Computed values

formula & symmetry & case & theory & remark & result \\
\hline
wurtzite GaN & - & Be_Ga–Va_Ga pair, charge -1, spin 3/2, about C1 symmetry, nucleus: Ga with 4 N at 1.93 to 1.96 Å, 4.75 Å from the atom with the most spin & r2SCAN on HSE06 geometries & - & ⁶⁹Ga nuclear quadrupole coupling eQV_zz/h 11.2 MHz; Voronoi atomic spin population ρ -0.006 electrons \\
β-Ga2O3 & C2/m & Sr on Ga's site, charge +1, spin 1, on the Ga site with 6 O at a mean 2.00 Å, about Cs symmetry, nucleus: Ga with 4 O at 1.81 to 1.89 Å, 1.89 Å from the atom with the most spin, mean of 2 alike & HSE06 hybrid DFT & a lower, rearranged state exists & ⁶⁹Ga nuclear quadrupole coupling eQV_zz/h 23.5 MHz; asymmetry of the EFG tensor 0.77; Voronoi atomic spin population ρ -0.004 electrons; s-projected spin magnetization within the atom's PAW sphere -0.004 electrons; local p-channel spin population (PAW-sphere projection) -0.006 electrons; N_d↑ − N_d↓ in the atom's PAW sphere 0.004 electrons \\